Ti_Mo with an adjacent S vacancy in freestanding single-layer 2H-MoS2
functional: HSE06
remark: not checked against measurements
pair binding energy for neutral pair from neutral constituents (positive = bound): 0.57 eV

zirconium trialuminide (space group #221), V_Al–V_Zr complex
functional: r2SCAN
remark: not checked against measurements
pair binding energy for Al vacancy and Zr vacancy (positive = bound): -0.02 eV

cobalt disilicide (space group #225), V_Co–V_Si complex
functional: PBEsol
remark: not checked against measurements
pair binding energy for Si vacancy and Co vacancy (positive = bound): 0.18 eV

Cr_W + H adatom pair in a suspended 2H-WSe2 monolayer
functional: rev-vdW-DF2
remark: the same atoms are lower as another defect; its spin or shape changed in this method; not checked against measurements
pair binding energy for neutral pair from neutral constituents (positive = bound): 0.64 eV

diplatinum silicide (space group #139), V_Pt–V_Si complex
functional: PBEsol
remark: not checked against measurements
pair binding energy for Si vacancy and Pt vacancy (positive = bound): -0.01 eV

a vacancy of S beside a vacancy of S across the layer in free-standing monolayer 1T-PtS2
functional: HSE06
remark: not checked against measurements
pair binding energy for neutral pair from neutral constituents (positive = bound): -0.44 eV

lithium aluminide (space group #227), substitutional Al on the Li sublattice paired with a single Li vacancy
functional: RPBE
remark: not checked against measurements
pair binding energy for Li vacancy and Al on Li's site (positive = bound): 0.05 eV

substitutional Mo at one Te site next to a vacant Te site in the same Te plane of freestanding single-layer 2H-MoTe2
functional: rev-vdW-DF2
remark: the same atoms are lower as another defect; not checked against measurements
pair binding energy for neutral pair from neutral constituents (positive = bound): 0.34 eV

Al-Ni compound Al3Ni (space group #62), substitutional Al on the Ni sublattice paired with a single Ni vacancy
functional: PBEsol
remark: not checked against measurements
pair binding energy for Ni vacancy and Al on Ni's site (positive = bound): 0.08 eV

rhodium silicide (space group #62), substitutional Si on the Rh sublattice paired with a single Rh vacancy
functional: RPBE
remark: not checked against measurements
pair binding energy for Rh vacancy and Si on Rh's site (positive = bound): 0.46 eV

rhodium silicide (Rh2Si) (space group #62), substitutional Si on the Rh sublattice paired with a single Rh vacancy
functional: RPBE
remark: not checked against measurements
pair binding energy for Rh vacancy and Si on Rh's site (positive = bound): 0.27 eV

platinum dialuminide (space group #225), substitutional Pt on the Al sublattice paired with a single Al vacancy
functional: PBEsol
remark: not checked against measurements; its lowest form is 2 × Al vacancy plus Pt interstitial
pair binding energy for 2 × Al vacancy and Pt interstitial (positive = bound): 0.61 eV

Cu-Al compound CuAl (space group #12), vacant Al site (VAl), unit cell angle β = 125°
functional: r2SCAN
remark: not checked against measurements; its lowest form is Cu vacancy plus Cu on Al's site
pair binding energy for Cu vacancy and Cu on Al's site (positive = bound): -0.03 eV

nickel disilicide (space group #225), V_Ni–V_Si complex
functional: PBEsol
remark: not checked against measurements; which defect holds an off-stoichiometry is unsure
pair binding energy for 2 × Si vacancy and Si on Ni's site (positive = bound): 0.79 eV

ruthenium monosilicide (space group #221), substitutional Si on the Ru sublattice paired with a single Ru vacancy
functional: RPBE
remark: not checked against measurements; may depend on the cell's size
pair binding energy for Ru vacancy and Si on Ru's site (positive = bound): 0.36 eV

O on B's site beside an adatom of H in free-standing monolayer h-BN
functional: rev-vdW-DF2
remark: the same atoms are lower as another defect; depends on the cell's size; not checked against measurements
pair binding energy for neutral pair from neutral constituents (positive = bound): 4.77 eV